Relaxed structures from a DFT study of In on P's site at the In core of the 90° Shockley partial in InP (F-43m)

They can include metastable forms and reference structures, such as a clean host or a free molecule. Learned potentials proposed many of the starting structures, and made any amorphous part.

The defect in the dipole's cell (In289P287, charge +2), relaxed in r2SCAN:
576
Lattice="20.4103 -20.5032 0.021 22.9027 20.5032 -0.0398 0 0 16.707" pbc="T T T"
In 23.609 -16.645 0.03
P 23.507 -14.09 0.015
In 18.698 -13.241 0.01
In 25.88 -13.176 0.017
P 11.418 -10.671 0.016
P 25.871 -10.634 0.006
In 21.091 -9.823 0.004
In 28.277 -9.81 0.002
P 28.308 -7.259 0.003
In 23.55 -6.394 -0.001
In 30.708 -6.427 0.025
P 30.787 -3.863 0.007
P 37.7 -3.932 -0.001
In 3.983 -2.973 0.005
In 1.122 0.433 0.002
In 14.394 0.539 0.018
P 36.877 2.932 -0.008
P 14.904 3.043 0.013
P 22.058 2.991 -0.013
P 7.904 3.071 0.021
In 17.319 3.854 -0.002
In 24.481 3.873 -0.015
P 17.406 6.401 0.01
P 24.599 6.429 -0.007
P 31.88 6.36 0.037
In 34.305 7.244 -0.01
In 12.672 7.265 -0.011
In 19.807 7.261 -0.005
In 27.022 7.281 -0.002
P 12.655 9.798 -0.005
P 19.834 9.815 0.004
P 27.069 9.848 -0.008
In 15.051 10.631 0.036
In 22.232 10.686 -0.011
In 29.49 10.714 0.003
P 22.191 13.246 -0.017
P 29.484 13.295 -0.022
In 17.399 14.025 -0.004
In 24.596 14.105 -0.024
In 19.646 17.491 -0.032
P 3.56 -0.435 0.075
In 8.446 0.568 0.13
In 31.863 3.779 0.111
P 15.013 13.176 0.089
In 33.19 -3.088 0.288
P 33.936 -0.617 0.902
P 36.009 -0.631 1.742
P 12.76 -3.724 1.921
In 12.68 -6.329 2.019
In 15.275 -2.946 2.031
P 30.051 -0.497 2.003
P 15.707 -0.414 2.009
P 22.938 -0.427 2.045
In 18.15 0.43 2.043
In 25.383 0.448 1.986
In 40.856 0.445 2.037
In 23.236 17.512 2.045
P 22.856 20.058 2.043
P 17.626 -17.512 2.09
In 20.032 -16.648 2.1
P 19.913 -14.095 2.095
P 27.073 -14.018 2.096
In 15.029 -13.278 2.096
In 22.315 -13.235 2.103
P 15.042 -10.697 2.086
P 22.288 -10.68 2.09
P 29.451 -10.661 2.089
In 31.864 -9.888 2.097
In 10.214 -9.769 2.106
In 17.468 -9.833 2.089
In 24.683 -9.809 2.099
P 31.851 -7.354 2.095
P 17.526 -7.264 2.082
P 24.725 -7.258 2.086
P 10.237 -7.17 2.094
In 19.954 -6.41 2.083
In 27.126 -6.418 2.088
P 27.233 -3.861 2.073
P 5.265 -3.793 2.097
P 20.107 -3.849 2.08
In 36.521 -3.143 2.101
In 22.531 -2.969 2.071
In 29.629 -3.037 2.092
In 7.682 -2.875 2.134
In 4.814 0.452 2.124
In 11.298 0.779 2.08
P 4.391 2.99 2.091
P 18.468 2.974 2.081
P 25.7 2.995 2.058
In 35.542 3.715 2.078
In 28.158 3.827 2.069
In 20.876 3.851 2.074
In 6.729 3.953 2.099
In 13.8 3.952 2.106
P 35.506 6.313 2.065
P 20.991 6.407 2.083
P 28.239 6.396 2.079
P 13.837 6.48 2.102
In 30.673 7.24 2.127
In 9.056 7.307 2.062
In 16.246 7.269 2.102
In 23.396 7.282 2.081
P 16.249 9.81 2.12
P 23.439 9.842 2.08
P 30.706 9.827 2.09
In 18.642 10.663 2.094
In 25.852 10.705 2.078
P 18.594 13.214 2.094
P 25.831 13.27 2.066
In 20.98 14.086 2.074
In 28.246 14.143 2.071
P 20.85 16.642 2.055
In 34.233 -6.537 2.224
P 7.3 -0.33 2.232
P 33.031 2.884 2.248
P 11.359 3.277 2.174
P 34.172 -4 2.41
In 32.354 0.415 2.649
P 12.306 -0.451 4.041
In 28.83 0.429 4.035
In 37.087 0.424 3.99
P 13.872 -7.193 4.137
In 11.599 -2.936 4.081
P 26.444 -0.439 4.122
P 39.569 -0.441 4.052
In 1.147 0.436 4.146
In 21.745 0.439 4.137
P 36.848 2.966 4.147
In 39.287 3.831 4.129
In 24.49 3.856 4.147
P 24.456 16.654 4.136
In 19.646 17.524 4.13
P 21.225 -17.519 4.187
In 23.616 -16.651 4.202
P 16.278 -14.113 4.176
P 23.505 -14.099 4.192
In 18.696 -13.251 4.18
In 25.889 -13.224 4.207
P 11.421 -10.682 4.185
P 18.682 -10.691 4.171
P 25.853 -10.679 4.189
In 28.251 -9.86 4.187
In 13.837 -9.785 4.162
In 21.094 -9.831 4.178
P 21.148 -7.273 4.166
P 28.255 -7.322 4.18
In 30.668 -6.588 4.191
In 16.322 -6.373 4.16
In 23.552 -6.399 4.172
In 9.025 -6.257 4.191
P 30.648 -4.066 4.165
P 37.712 -3.903 4.203
P 16.435 -3.803 4.155
P 23.693 -3.844 4.159
P 9.051 -3.643 4.197
In 3.954 -2.98 4.175
In 18.906 -2.971 4.156
In 26.1 -2.987 4.16
P 3.563 -0.436 4.163
P 19.291 -0.428 4.158
In 14.707 0.441 4.174
P 29.352 2.949 4.18
P 14.92 2.992 4.166
P 22.065 2.987 4.154
P 7.85 3.143 4.201
In 17.32 3.847 4.176
P 17.407 6.398 4.188
P 24.606 6.419 4.16
P 31.876 6.351 4.239
P 10.232 6.591 4.192
In 34.307 7.23 4.159
In 12.655 7.315 4.191
In 19.806 7.256 4.175
In 27.027 7.279 4.163
P 12.648 9.847 4.185
P 19.833 9.81 4.178
P 27.077 9.849 4.161
In 15.059 10.625 4.216
In 22.229 10.681 4.169
In 29.498 10.726 4.172
P 22.186 13.238 4.161
P 29.508 13.311 4.155
In 17.403 14.046 4.188
In 24.587 14.097 4.152
In 31.847 3.77 4.331
In 10.189 4.085 4.286
P 15.035 13.16 4.267
In 8.353 0.629 4.397
In 32.933 -3.123 4.489
P 32.256 -0.634 5.127
In 10.805 0.621 5.772
P 30.175 -0.63 5.946
P 36.131 -0.503 6.139
In 40.818 0.428 6.142
P 15.059 -10.67 6.242
P 17.537 -7.258 6.235
In 19.961 -6.405 6.248
In 12.675 -6.327 6.248
P 20.111 -3.848 6.231
P 12.747 -3.737 6.24
In 29.591 -3.126 6.24
In 22.533 -2.97 6.244
P 22.925 -0.429 6.225
In 25.341 0.462 6.228
P 25.676 3.005 6.246
In 20.893 3.847 6.247
In 28.12 3.853 6.24
P 35.555 6.399 6.249
P 25.806 13.242 6.241
In 20.979 14.094 6.246
In 28.217 14.1 6.237
P 20.842 16.652 6.223
In 23.23 17.52 6.221
P 22.851 20.069 6.182
P 17.597 -17.524 6.261
In 20.01 -16.662 6.271
P 19.901 -14.106 6.272
P 27.069 -14.045 6.31
In 15.072 -13.238 6.263
In 22.305 -13.246 6.28
P 22.281 -10.689 6.271
P 29.444 -10.638 6.297
In 31.858 -9.865 6.302
In 10.216 -9.784 6.274
In 17.483 -9.821 6.254
In 24.676 -9.817 6.275
P 24.713 -7.267 6.265
P 31.851 -7.328 6.305
P 10.234 -7.193 6.268
In 27.118 -6.45 6.276
P 27.198 -3.897 6.261
P 5.202 -3.846 6.259
In 36.515 -3.05 6.276
In 7.603 -2.921 6.267
In 15.256 -2.932 6.269
P 6.995 -0.423 6.31
In 4.618 0.435 6.298
In 18.14 0.433 6.276
P 4.36 2.989 6.283
P 18.485 2.978 6.259
P 11.41 3.064 6.256
In 35.636 3.837 6.278
In 6.717 3.913 6.31
In 13.805 3.887 6.261
P 13.831 6.432 6.257
P 20.998 6.404 6.259
P 28.225 6.413 6.258
In 9.037 7.334 6.3
In 16.232 7.257 6.279
In 23.403 7.27 6.25
In 30.658 7.259 6.303
P 16.245 9.801 6.302
P 23.434 9.828 6.255
P 30.699 9.834 6.265
In 18.64 10.652 6.267
In 25.845 10.681 6.25
P 18.6 13.201 6.266
In 34.244 -6.524 6.371
P 15.682 -0.393 6.355
P 33.216 2.937 6.43
P 34.198 -3.983 6.486
In 33.849 0.461 6.823
P 10.502 -0.486 8.06
In 11.268 -2.951 8.23
P 26.63 -0.425 8.246
In 29.122 0.437 8.186
In 37.37 0.398 8.173
P 18.678 -10.683 8.348
In 13.847 -9.83 8.336
P 13.91 -7.261 8.296
P 21.143 -7.262 8.343
In 16.344 -6.41 8.328
P 16.495 -3.852 8.31
P 23.7 -3.83 8.335
In 18.942 -2.991 8.327
In 26.107 -2.954 8.337
P 19.375 -0.457 8.31
P 39.762 -0.455 8.286
In 1.085 0.426 8.349
In 21.777 0.445 8.312
P 36.876 2.929 8.346
P 22.067 2.993 8.341
P 29.382 2.978 8.308
In 39.291 3.841 8.326
In 24.486 3.868 8.337
P 24.595 6.421 8.346
In 34.303 7.238 8.343
In 12.653 7.262 8.347
P 27.05 9.823 8.345
In 22.239 10.693 8.344
P 22.184 13.249 8.338
P 29.437 13.237 8.333
In 24.587 14.099 8.33
P 24.452 16.654 8.314
In 19.649 17.492 8.322
P 21.202 -17.524 8.365
In 23.588 -16.647 8.38
P 16.281 -14.104 8.356
P 23.502 -14.091 8.374
In 18.698 -13.245 8.361
In 25.878 -13.183 8.378
P 11.417 -10.68 8.368
P 25.87 -10.64 8.369
In 21.09 -9.823 8.355
In 28.276 -9.812 8.392
P 28.307 -7.261 8.374
In 8.946 -6.393 8.357
In 23.55 -6.39 8.35
In 30.708 -6.43 8.385
P 30.788 -3.864 8.365
P 37.703 -3.93 8.353
P 8.848 -3.835 8.352
In 3.956 -2.991 8.356
P 3.505 -0.454 8.399
In 8.135 0.428 8.406
P 7.919 2.996 8.363
P 15.007 3.124 8.35
In 10.277 3.908 8.367
In 17.389 3.915 8.351
P 10.252 6.447 8.35
P 31.878 6.355 8.389
P 17.443 6.451 8.362
In 19.837 7.289 8.35
In 27.016 7.263 8.351
P 12.65 9.798 8.352
P 19.843 9.836 8.358
In 15.046 10.632 8.391
In 29.469 10.672 8.356
P 15.012 13.178 8.445
In 17.4 14.026 8.351
In 14.603 0.609 8.468
In 31.861 3.776 8.464
In 33.192 -3.089 8.644
P 33.938 -0.618 9.258
In 12.101 0.581 9.676
P 36.011 -0.634 10.098
P 12.778 -3.78 10.215
In 12.682 -6.354 10.345
In 25.391 0.451 10.337
P 17.621 -17.515 10.448
P 27.074 -14.05 10.45
In 15.03 -13.288 10.445
P 15.045 -10.711 10.428
P 22.282 -10.68 10.445
In 17.468 -9.839 10.437
P 17.531 -7.272 10.426
P 24.72 -7.253 10.44
P 10.234 -7.194 10.44
In 19.954 -6.41 10.432
In 27.119 -6.408 10.447
P 27.228 -3.853 10.428
P 20.115 -3.849 10.423
In 22.536 -2.963 10.42
In 29.626 -3.036 10.447
In 15.293 -2.939 10.372
P 30.045 -0.494 10.356
P 15.924 -0.445 10.401
P 22.949 -0.423 10.397
In 18.298 0.428 10.421
In 40.864 0.441 10.404
P 4.37 2.98 10.44
P 11.436 2.978 10.424
P 18.501 2.983 10.439
P 25.701 2.997 10.415
In 35.54 3.711 10.433
In 28.158 3.825 10.425
In 6.72 3.915 10.406
In 13.782 3.94 10.417
In 20.897 3.858 10.435
P 35.504 6.309 10.419
P 21.001 6.412 10.44
P 28.237 6.392 10.434
P 13.837 6.469 10.448
In 23.403 7.28 10.438
P 23.434 9.838 10.436
P 30.703 9.815 10.445
In 18.638 10.663 10.449
In 25.844 10.691 10.433
P 18.591 13.214 10.45
P 25.808 13.252 10.423
In 20.978 14.086 10.431
In 28.221 14.11 10.424
P 20.847 16.642 10.413
In 23.233 17.511 10.407
P 22.87 20.06 10.423
In 20.027 -16.651 10.459
P 19.907 -14.098 10.451
In 22.308 -13.236 10.458
P 29.456 -10.711 10.467
In 31.858 -9.903 10.457
In 10.213 -9.783 10.461
In 24.675 -9.806 10.453
P 31.848 -7.367 10.454
P 5.213 -3.833 10.456
In 36.521 -3.148 10.457
In 7.634 -2.957 10.473
In 4.695 0.431 10.47
In 9.072 7.245 10.45
In 30.672 7.232 10.483
In 16.244 7.266 10.45
P 16.246 9.807 10.473
In 34.23 -6.544 10.581
P 7.124 -0.428 10.559
P 33.028 2.882 10.603
P 34.171 -4.006 10.766
In 32.351 0.414 11.001
P 12.467 -0.55 11.976
In 37.088 0.422 12.346
In 11.655 -2.976 12.358
P 39.57 -0.444 12.414
In 28.827 0.43 12.391
P 21.226 -17.524 12.547
P 16.274 -14.113 12.533
P 23.499 -14.103 12.547
In 18.692 -13.251 12.536
In 25.883 -13.229 12.545
P 11.421 -10.689 12.543
P 18.677 -10.691 12.526
P 25.849 -10.683 12.537
In 28.248 -9.864 12.537
In 13.844 -9.811 12.507
In 21.087 -9.829 12.532
P 21.142 -7.271 12.52
P 28.251 -7.325 12.532
P 13.888 -7.23 12.457
In 30.664 -6.59 12.545
In 16.331 -6.39 12.507
In 23.545 -6.394 12.525
In 9.033 -6.256 12.527
P 30.645 -4.068 12.519
P 16.467 -3.825 12.484
P 23.688 -3.839 12.513
P 9.076 -3.637 12.527
In 3.955 -2.984 12.542
In 18.928 -2.974 12.503
In 26.094 -2.977 12.515
P 26.439 -0.432 12.482
In 1.164 0.431 12.538
In 14.779 0.42 12.482
In 21.8 0.441 12.515
P 29.351 2.95 12.537
P 14.909 2.981 12.496
P 22.075 2.991 12.521
P 36.847 2.965 12.503
P 7.834 3.132 12.538
In 17.307 3.839 12.517
In 39.286 3.831 12.487
In 24.497 3.861 12.508
P 10.274 6.385 12.542
P 17.404 6.39 12.536
P 24.61 6.422 12.519
In 34.306 7.225 12.515
In 12.649 7.272 12.538
In 19.803 7.254 12.527
In 27.031 7.281 12.519
P 12.637 9.807 12.541
P 19.829 9.807 12.532
P 27.079 9.851 12.517
In 22.226 10.68 12.525
In 29.501 10.727 12.523
P 22.184 13.237 12.518
P 29.513 13.313 12.504
In 17.396 14.036 12.544
In 24.586 14.096 12.511
P 24.456 16.654 12.499
In 19.643 17.52 12.49
In 23.615 -16.654 12.556
P 37.709 -3.911 12.56
P 3.592 -0.435 12.592
P 19.369 -0.439 12.552
In 10.267 3.825 12.55
P 31.874 6.349 12.596
In 15.048 10.603 12.571
P 15.028 13.141 12.622
In 8.108 0.609 12.652
In 31.846 3.769 12.687
In 32.931 -3.125 12.843
In 10.729 0.472 13.383
P 32.253 -0.636 13.479
P 30.174 -0.631 14.3
P 12.832 -3.812 14.491
P 36.125 -0.506 14.491
In 40.822 0.43 14.503
P 17.601 -17.522 14.619
In 20.016 -16.661 14.629
P 19.899 -14.105 14.627
P 27.075 -14.028 14.649
In 15.071 -13.235 14.622
In 22.302 -13.245 14.633
P 15.056 -10.668 14.604
P 22.276 -10.688 14.623
P 29.454 -10.675 14.624
In 10.216 -9.78 14.629
In 17.481 -9.822 14.612
In 24.67 -9.818 14.622
P 17.536 -7.26 14.594
P 24.708 -7.267 14.615
P 10.24 -7.182 14.615
In 12.7 -6.397 14.568
In 19.96 -6.406 14.607
In 27.111 -6.444 14.622
P 27.194 -3.892 14.613
P 5.249 -3.815 14.616
P 20.112 -3.85 14.593
In 29.587 -3.125 14.592
In 36.512 -3.053 14.63
In 22.535 -2.972 14.605
In 7.66 -2.893 14.605
In 15.314 -2.95 14.592
P 22.938 -0.431 14.613
In 18.148 0.426 14.626
In 25.35 0.465 14.6
P 4.378 2.988 14.635
P 18.461 2.973 14.613
P 25.681 3.008 14.608
In 13.762 3.815 14.598
In 20.876 3.845 14.604
In 35.635 3.838 14.632
In 6.718 3.941 14.65
In 28.123 3.858 14.598
P 13.809 6.37 14.609
P 20.992 6.402 14.614
P 28.228 6.419 14.616
P 35.555 6.399 14.606
In 16.214 7.219 14.627
In 9.063 7.289 14.594
In 23.4 7.273 14.606
P 23.44 9.833 14.609
P 30.7 9.843 14.62
In 18.628 10.635 14.621
In 25.852 10.693 14.605
P 18.595 13.187 14.621
P 25.826 13.258 14.596
In 20.974 14.087 14.603
In 28.24 14.126 14.588
P 20.843 16.647 14.58
In 23.231 17.518 14.583
P 22.856 20.067 14.559
In 31.858 -9.874 14.651
P 31.849 -7.337 14.656
In 34.242 -6.53 14.723
P 15.685 -0.408 14.69
In 4.721 0.443 14.712
P 11.419 2.767 14.705
In 30.66 7.265 14.66
P 16.233 9.77 14.656
P 34.195 -3.988 14.839
P 7.156 -0.379 14.806
P 33.215 2.937 14.785
In 33.845 0.462 15.175
In 11.52 0.002 16.106
In 11.447 -3.045 16.481
In 29.128 0.438 16.543
In 37.363 0.4 16.523
P 39.75 -0.458 16.635
P 26.638 -0.429 16.61
P 21.221 -17.519 16.719
P 16.28 -14.098 16.714
P 18.677 -10.68 16.706
In 13.848 -9.82 16.701
P 21.142 -7.263 16.701
P 13.905 -7.243 16.669
In 16.347 -6.408 16.687
In 9.003 -6.318 16.71
P 16.491 -3.849 16.678
P 23.7 -3.834 16.695
P 8.958 -3.706 16.704
In 18.94 -2.995 16.688
In 26.107 -2.957 16.695
P 19.333 -0.455 16.69
In 21.748 0.444 16.682
P 29.386 2.979 16.663
In 39.291 3.846 16.68
In 10.256 3.956 16.691
P 10.264 6.481 16.678
P 24.476 16.663 16.667
